Calculated properties

At the LAK on r2SCAN geometries level, a Zn atom (bonded to 3 O; to 4 O without the defect; 1.77 Å from the defect) at an O vacancy (charge 0; the missing O was bonded to 1 In and 2 Zn; nearest metals Zn at 1.4 Å, In at 1.7 Å, Zn at 1.8 Å, In at 3.2 Å and Zn at 3.5 Å) in amorphous InGaZnO4 (cooled at 270 K/ps) (remark: such values missed their lab check; a learned potential made the glass; the structure isn't a minimum in HSE06) shows a quadrupole coupling C_Q of ⁶⁷Zn of -31.5 MHz.

According to r²SCAN, P-substituted 3C-SiC (F-43m, 0.926% of the Si sublattice, dopant concentration 4.5×10²⁰ cm⁻³) (neutral dopants in a periodic supercell, undoped r2SCAN lattice parameters, without SOC) (remark: the same calculation in HSE06 missed its lab check) has a calculated change in the band gap (undoped host with as many electrons in jellium) of -0.004 eV, an optical effective mass (undoped host with as many electrons in jellium) of 0.326 m_e and a unscreened plasma energy (undoped host with as many electrons in jellium) of 1.38 eV.

At the PBEsol on r2SCAN geometries level, the recoil ejection of F from the surface of (111)-oriented Si slab with one Si-H bond per top atom, to which 0.9 HF per nm² is then added (outermost F atom with 1 F-Si bond to the surface, recoil along the outward surface normal, 1.15 nm² cell, 0 K) (remark: the same calculation in r2SCAN missed its lab check on differences between elements' cohesive energies) shows a frozen-atom removal energy (to take neutral F far away with every atom frozen) of 6.20 eV.

According to B3LYP-D4/C-PCM, the TS2 structure for aqueous-phase Si–Ge scission of Si(GeH3)F2-GeH3 (a molecular model of SiGe) by the HF2⁻ anion (3 further explicit waters, etchant at 1 mol/L, associative path; at this point: Si-F forms and H transfer) has a Si-Ge distance (bond to the leaving group) of 2.415 Å, a magnitude of the imaginary frequency of 164 cm-1, a Si-F distance (forming bond) of 2.272 Å and an angle between the forming bond and the bond to the leaving group of 80 degrees.

According to r2SCAN on r2SCAN+rVV10 geometries, a surface Hf atom (bonded to 6 O, and to O of the adsorbate; 1.6 Å below the adsorbate-free surface's top heavy atom) beside the adsorbed product of the step O-H* + Hf(MeCp)2Me(OMe) → O-Hf(MeCp)Me(OMe)* + MeCpH on monoclinic HfO2(-111) hydroxylated to 2.3 bridged and 2.3 terminal OH groups/nm² (θ = 0.76 nm⁻²) (remark: the product may have lower forms) has a Bader charge of Hf (ground state) of 2.68 e and a Bader charge of Hf (with the core hole, counting its charge) of 2.83 e.

At the r2SCAN+rVV10 with HSE06 band edges level, interstitial B in 3R-MoS2 (R3m) (remark: a lower state may be missing; a charge may not be stable) shows a transition level above valence band (+2/+1) of 0.00 eV, a transition level below conduction band (+2/+1) of 1.43 eV, a transition level above valence band (+1/0) of 0.70 eV, a transition level below conduction band (+1/0) of 0.73 eV, a transition level above valence band (0/-1) of 0.71 eV and a transition level below conduction band (0/-1) of 0.72 eV.

At the scalar-relativistic ωB97M-V level, a pair of neutral V and Xe atoms in vacuum (zero of energy at infinitely separated atoms, lowest electronic state obtained) (remark: not checked against measurements) shows an interaction energy (0.3 Å apart) of 7899.3 eV, an interaction energy (0.35 Å apart) of 5344.0 eV, an interaction energy (0.4 Å apart) of 3767.1 eV, an interaction energy (0.45 Å apart) of 2737.9 eV, an interaction energy (0.5 Å apart) of 2006.3 eV and an interaction energy (0.6 Å apart) of 1098.2 eV.

According to r2SCAN with semicore states, an O atom (bonded to 2 In and 2 Zn at 2.01 to 2.12 Å) in amorphous indium gallium zinc oxide with an atomic ratio of In:Ga:Zn = 1:1:2 (pristine, quenched model 6) (remark: such values missed their lab check; a learned potential made the glass) has a quadrupole coupling C_Q of ¹⁷O of 2.05 MHz.

According to harmonic transition-state theory on RPBE//rev-vdW-DF2, the surface reaction CH3C(CH3)NH(a) → CH3C(CH3)N(a) + H(a) on the N termination of ε-TaN(10-11) has a log10 of the forward rate constant in s⁻¹ (200 °C) of 2.3, a log10 of the forward rate constant in s⁻¹ (300 °C) of 4.3, a log10 of the forward rate constant in s⁻¹ (400 °C) of 5.7, a log10 of the backward rate constant in s⁻¹ (300 °C, per site at unit coverages) of -2.7 and a log10 of the reaction probability per collision from the gas (300 °C) of -1.0.

According to ωB97X-D3(BJ), gaseous AlHBr2⁻ (doublet, anion of: dibromohydridoaluminium) has a zero-point energy of 0.225 eV.

According to DD-RSH-CAM, vanadium substituting for In in zinc-blende indium monophosphide (F-43m, no. 216) (remark: a charge may not be stable; this method missed its lab check) has a highest stable charge of 0.00 e and a lowest stable charge of -1 e.

According to r2SCAN+rVV10, a shorted BaTiO3-based FeCAP (P4mm phase, (001) orientation) with Pt(001) electrodes (17-cation-layer film, TiO2 termination, biaxial epitaxial strain of -1%, fcc-Pt strained to the film lattice, abrupt monodomain model) (remark: this method missed its lab check; sensitive to the k-mesh; carriers spilled into the film in r2SCAN+rVV10, so barriers and fields reflect a pinned band edge, not the interface; includes any change in the interface's bonding) has a change in the electron barrier on polarization switching (pointing away from the electrode minus toward it) of 0.77 eV, a change in the electron barrier on polarization switching (pointing away from the electrode minus toward it, scaled to a thick film) of 0.96 eV and an effective screening length of 0.107 Å.

At the CCSD(T)//ωB97X-D3(BJ) level, the gas-phase ion-pair formation e⁻ + AlMe2(NEtMe) → AlMe2⁻ + NEtMe⁺ (rearranged) + e⁻ (remark: not checked against measurements) shows a thermochemical threshold energy at 0 K of 8.36 eV.

According to rev-vdW-DF2, Mn on Mo's site beside a vacancy of Se in free-standing monolayer 2H-MoSe2 (remark: its spin or shape changed in this method; such values missed their lab check) has a transition level above valence band (+1/0) of -0.18 eV, a transition level below conduction band (+1/0) of 1.68 eV, a transition level relative to the vacuum level (+1/0) of -5.72 eV, a transition level above valence band (0/-1) of 1.18 eV, a transition level below conduction band (0/-1) of 0.31 eV and a transition level relative to the vacuum level (0/-1) of -4.35 eV.

According to RPBE, alpha-ThSi2-type lanthanum disilicide has a lattice constant a of 4.3755 Å and a lattice constant c of 13.9418 Å. Experimentally, it has a = 4.28, c = 13.75 Å (C_c (ThSi2 type)).

At the r2SCAN with HSE06 band edges level, Ti in an interstitial position in alpha-aluminum(III) oxide (R-3c, no. 167) (best-case growth conditions for incorporation, μ_Ti = -0.5 eV with the elemental standard state as zero) (remark: a lower state may be missing; not checked against measurements) shows a formation energy with Fermi level at valence band top (charge +2) of -2.62 eV, a formation energy with Fermi level at valence band top (charge +1) of 3.06 eV and a formation energy with Fermi level at valence band top (charge 0) of 10.06 eV.

According to DD-PBE0, an interstitial N2 molecule in amorphous In-Ga oxide (In:Ga = 1:2) (at a site beside a void where it rests at charge 0 as an N2 molecule, with N bonded to no metal, and N bonded to no metal, Fermi level at the conduction band minimum, against N2 gas) (remark: a learned potential made the glass; not checked against measurements; without dispersion; one site in one model) has a formation energy (charge 0) of 1.56 eV.

According to HSE06 + Boltzmann transport with a constant relaxation time, CuAuSn (I4/mmm) (r2SCAN structure) (remark: the same calculation in r2SCAN missed its lab check on Hall coefficients for a constant mean free path) has an ordinary weak-field Hall coefficient at 295 K (negative if electron-like) (field along a) of -1.03 ×10⁻¹⁰ m³/C, an ordinary weak-field Hall coefficient at 295 K (negative if electron-like) (field along c) of -0.545 ×10⁻¹⁰ m³/C and an ordinary weak-field Hall coefficient at 295 K (negative if electron-like) (averaged over directions) of -0.870 ×10⁻¹⁰ m³/C.

At the CCSD(T)//ωB97X-D3(BJ) level, gaseous ZrClBr3 (name: tribromochlorozirconium) (remark: not checked against measurements) shows an adiabatic ionization energy of 10.50 eV, a vertical electron affinity of 1.21 eV, an adiabatic electron affinity of 1.73 eV and an anion vertical detachment energy of 2.15 eV.

According to HSE06 on r2SCAN+rVV10 geometries, zinc blende AlN with Y on 41.7% of the cation sites (stress-free, one quasi-random Al28Y20N48 cell) (remark: not checked against measurements) has an energy relative to the wurtzite phase of 107.5 meV per formula unit.

According to rev-vdW-DF2, the reaction MoO2(acac)2(g) + 7/4 BH3(g) → Mo(s) + 7/4 BH2OC(CH3)(CHC(CH3)(O))(g) + 5/4 CO2(g) + 7/4 H2(g) (acac: acetylacetonate) (remark: this method missed its lab check, putting depositions too far uphill) has an electronic reaction energy of -1.57 eV, a reaction free energy with each gas at 1 bar (200 °C) of -2.84 eV, a reaction free energy with each gas at 1 bar (300 °C) of -3.07 eV and a reaction free energy with each gas at 1 bar (400 °C) of -3.31 eV.

At the binary-encounter-Bethe (BEB) theory on Hartree-Fock orbitals with an ωB97M-V threshold level, gaseous AcOnBu (name: butyl acetate) (remark: not checked against measurements) shows an electron energy at the peak of the ionization cross section of 84 eV.

At the optB88-vdW//rev-vdW-DF2 level, surface-bound TaH3 on silicon-terminated TaSi2(10-12) (remark: the same calculation in rev-vdW-DF2 missed its lab check; the surface itself rearranges) shows a formation energy (against Ta(s) and H2(g)) of -0.52 eV.

According to PBE0-D3(BJ), the gas-phase reaction BCl2(OEt) → BCl(OEt) + Cl (remark: not checked against measurements) has a bond dissociation enthalpy at 298 K of 494.8 kJ/mol and a reaction entropy at 298 K and 1 bar of 146 J/(mol K).

According to HSE06 on r2SCAN+rVV10 geometries, Dy-substituted polar orthorhombic ZrO2 with Dy on 6.25% of cation sites and 1.56% of the O sites vacant to compensate it (cell relaxed to zero stress, single Zr30Dy2O63 SQS, all units switched together through Pbcm, oxygen penetrating the cation planes) (remark: 4f levels left out) has a calculated band gap (at the transition state) of 4.64 eV.

At the HSE06 on r2SCAN geometries level, a Zn atom (bonded to 3 O; to 4 O without the defect; 2.43 Å from the defect) at an O vacancy (charge +2; the missing O was bonded to 4 Zn; nearest metals Zn at 2.4 Å, Zn at 2.5 Å, Zn at 2.5 Å, Zn at 2.6 Å and Zn at 2.8 Å) in amorphous ternary oxide containing indium and zinc in a mole ratio of 1 to 3 (remark: such values missed their lab check; a learned potential made the glass) shows a quadrupole coupling C_Q of ⁶⁷Zn of 58.9 MHz.

According to RPBE on r2SCAN geometries, one impact of a neutral 4 eV Xe atom on bare Pt(111) (incident at 45° from the normal, on a line that passes 0.92 Å from Pt at the top and 1.05 Å from Pt at the top, slab at 0 K, at the moment of the greatest force on the projectile) (remark: not checked against measurements; one trajectory, not a mean) has a potential energy (relative to the slab at rest and the projectile far away) of 2.71 eV.

According to r2SCAN+rVV10, Sr-substituted polar orthorhombic Hf0.75Zr0.25O2 with Sr on 6.25% of cation sites and 3.12% of the O sites vacant to compensate it (zero pressure, one Hf23Zr7Sr2O62 SQS) (remark: not checked against measurements) has a Hill bulk modulus of 201 GPa and a Hill shear modulus of 102 GPa.

At the r2SCAN on r2SCAN+rVV10 geometries level, an O atom (in HMgO; bonded to H and Mg; accepting an H bond from O) of the adsorbed product of the step O-Mg(C5H5)* + H2O → O-Mg(OH)* + CpH (earlier: MgCp2 binds at O-H and loses Cp as CpH) on SiO2(101) (α-cristobalite, single SiOH: 4.9 nm⁻²) (θ = 0.61 nm⁻²) (remark: the product may have lower forms) shows a Bader charge of O (ground state) of -1.46 e, a Bader charge of O (with the core hole, counting its charge) of -0.81 e and an adsorbate's gain of Bader electrons with the core hole (which overstates the charge transfer) of 0.14.

At the ωB97X-D3(BJ) level, gaseous GaMe(nBu)⁻ (singlet, anion of: butyl(methyl)gallium) shows a Ga-C distance (center to ligand) of 2.093 Å and a C-Ga-C angle of 95 degrees.

At the r²SCAN level, a Ga dangling bond with two As and one O back-bond near the Al2O3/Ga-terminated GaAs(001) interface (0.5 Å into the GaAs from interface 2, the lower cation-terminated (001) face of GaAs against Al2O3, total charge +1, reaction: Ga-H → bare Ga + H in a nearby bond) (remark: one path at one site in one model; not checked against measurements) shows an energy of the transition state relative to the neutral passivated site alone and a hole at the valence edge of GaAs of 1.76 eV and an energy of the final state relative to the neutral passivated site alone and a hole at the valence edge of GaAs of 1.64 eV.

According to HSE, F substituting for O in monoclinic zirconium(IV) oxide (ground-state structure at each charge state q) (remark: the supercell may bias an open shell's anisotropy; not checked against measurements) has a transition level above the valence band top at a hydrostatic volume change of -1.5% (+1/0) of 5.143 eV, a transition level above the valence band top at a hydrostatic volume change of +1.5% (+1/0) of 5.084 eV, a transition level above the valence band top at -2% biaxial strain in the (001) plane (+1/0) of 5.244 eV, a transition level above the valence band top at +2% biaxial strain in the (001) plane (+1/0) of 5.019 eV, a transition level above the valence band top at -1% strain under uniaxial stress along [100] (+1/0) of 5.153 eV and a transition level above the valence band top at +1% strain under uniaxial stress along [100] (+1/0) of 5.056 eV.